{"formula": "Fm-3m Cs2PbCl6(110) on top of P4/nmm AgLaOS(102)", "xc": "r2SCAN+rVV10", "work of separation (WoS) [J/m2]": 0.710, "shortest distance across the interface [Å]": 2.42, "dipole potential step across the interface [eV]": 1.37}
{"formula": "Rb2SiAs2", "sg": "Ibam", "case": "(010) surface", "xc": "DFT-r2SCAN", "surface energy [J/m2]": 0.18}
{"formula": "Fm-3m Th(111) on top of P6_3/mmc Ti2AlC(0001)", "xc": "r2SCAN+rVV10", "work of separation (WoS) [J/m2]": 3.10, "shortest distance across the interface [Å]": 2.94, "CPD [eV]": -1.23}
{"formula": "Y2Ge2O7", "sg": "P43212", "xc": "DFT-r2SCAN", "strain ε of the best symmetry-retaining coincidence lattice with Si(001) [%]": 13.0, "smallest commensurate supercell area on Si(001) with at most 2% strain [Å²]": 193, "in-plane strain for the best simple symmetry-conserving match to the silicon (001) substrate [%]": 13.0, "misfit strain for the best simple lattice match to Si(001) [%]": 13.0}
{"formula": "I4/mmm BaO2(110) on P-3m1 Ag2BaS2(10-11), fit 2", "xc": "r2SCAN+rVV10", "work of separation (WoS) [J/m2]": 0.692, "shortest distance across the interface [Å]": 2.74, "dipole potential step across the interface [eV]": -1.31}
{"formula": "I4/mmm MoSi2(110) on top of Cmcm HfTe5(010)", "xc": "r2SCAN+rVV10", "work of separation (WoS) [J/m2]": 0.808, "shortest distance across the interface [Å]": 2.69, "CPD [eV]": -0.310}
{"formula": "Fe4Co5", "sg": "I4/mmm", "xc": "DFT-r2SCAN", "mass per unit volume [g/cc]": 8.41, "decomposition energy ΔE_d (compound minus competing phases) [meV/atom]": 51, "cohesive energy of the solid [eV/atom]": 4.84, "D(E_F) [per eV per atom]": 0.60}
{"formula": "Pnma PtSi(100) on top of Pm-3m SrTiO3(110), lattice match 2", "xc": "r2SCAN+rVV10", "remark": "this method failed a lab check: work of separation", "work of separation (WoS) [J/m2]": 1.55}
{"formula": "P4/nbm BaAl2Te4(100) deposited on I4_1/amd HfSiO4(101)", "xc": "r2SCAN+rVV10 with HSE06 band edges", "valence band offset E_v(BaAl2Te4) − E_v(HfSiO4) [eV]": 2.92, "conduction band offset E_c(BaAl2Te4) − E_c(HfSiO4) [eV]": -2.36}
{"formula": "R-3m PdCoO2(01-15)/Ia-3 In2O3(100)", "xc": "r2SCAN+rVV10 with HSE06 band edges", "remark": "this method failed a lab check: a barrier's change between two metals on one substrate", "E_c − E_F at the interface [eV]": -0.150, "E_F − E_v at the interface [eV]": 2.75}
{"formula": "Fm-3m CeO2(110) on F-43m ZnSe(110)", "xc": "r2SCAN+rVV10", "work of separation (WoS) [J/m2]": 1.18, "shortest distance across the interface [Å]": 1.95, "dipole potential step across the interface [eV]": -2.14}
{"formula": "Ba6SbP3", "sg": "I-42d", "xc": "an estimate of the branch point (r2SCAN+rVV10)", "charge neutrality level above the VBM [eV]": 0.43}
{"formula": "R-3m Ba3As2O8(0001) on top of P4/nmm BaZrN2(001)", "xc": "r2SCAN+rVV10", "work of separation (WoS) [J/m2]": 0.634, "shortest distance across the interface [Å]": 2.82, "dipole potential step across the interface [eV]": -0.336}
{"formula": "I4/m Hf5Te4(110) on F-43m AlP(110)", "xc": "r2SCAN+rVV10", "remark": "this method failed a lab check: work of separation", "work of separation (WoS) [J/m2]": 0.799}
{"formula": "R-3m Sb2Te3(0001) on top of R3m MoS2(0001)", "xc": "r2SCAN+rVV10", "work of separation (WoS) [J/m2]": 0.282, "shortest distance across the interface [Å]": 3.55, "dipole potential step across the interface [eV]": -0.178}
{"formula": "Fm-3m Li2S(110) deposited on I-42d CuGaSe2(101), lattice match 2", "xc": "r2SCAN+rVV10 with HSE06 band edges", "valence band offset E_v(Li2S) − E_v(CuGaSe2) [eV]": -1.57, "conduction band offset E_c(Li2S) − E_c(CuGaSe2) [eV]": 1.39}
{"formula": "P-3m1 CaMg2As2(0001) on R-3m Bi2Se3(0001)", "xc": "r2SCAN+rVV10", "work of separation (WoS) [J/m2]": 0.621, "shortest distance across the interface [Å]": 2.73, "dipole potential step across the interface [eV]": -1.06}
{"formula": "EuAu4Si2", "sg": "Cmmm", "xc": "DFT-r2SCAN", "shear modulus [GPa]": 33, "modulus of elasticity in tension [GPa]": 90}
{"formula": "P3121 GaPO4(0001) on P63/mmc MoSe2(0001)", "xc": "r2SCAN+rVV10 with HSE06 band edges", "valence band offset E_v(GaPO4) − E_v(MoSe2) [eV]": -2.89, "conduction band offset E_c(GaPO4) − E_c(MoSe2) [eV]": 2.42}
{"formula": "Ir(111)/rutile-type TiO2(101) interface", "xc": "r2SCAN+rVV10", "remark": "this method failed a lab check: a work of adhesion's change between two substrates", "interfacial cleavage energy [J/m2]": 1.40, "work of adhesion (capped at twice the metal surface energy) [J/m2]": 1.40, "Young's contact angle [°]": 121}
{"formula": "MoTe2/PbI2 vdW heterojunction", "xc": "r2SCAN+rVV10 with HSE06 band edges", "conduction band offset E_c(MoTe2) − E_c(PbI2) [eV]": 0.543}
{"formula": "Fm-3m Al(100) on I41/a SrWO4(001)", "xc": "r2SCAN+rVV10", "shortest distance across the interface [Å]": 1.93, "dipole potential step across the interface [eV]": 1.46}
{"formula": "Al0.6875Ga0.3125N/Al0.3125Ga0.6875N interface on Al0.3125Ga0.6875N(10−10)", "xc": "HSE06 + SOC", "remark": "this method failed a lab check: barrier for holes", "valence band offset E_v(Al0.6875Ga0.3125N) − E_v(Al0.3125Ga0.6875N) [eV]": -0.197}
{"formula": "amorphous Ta0.9Si0.1O2.45 on 4H-SiC", "xc": "DFT-r2SCAN", "remark": "a learned potential made the glass", "gate dielectric density [g/cc]": 6.32, "ε_inf (insulator)": 3.67}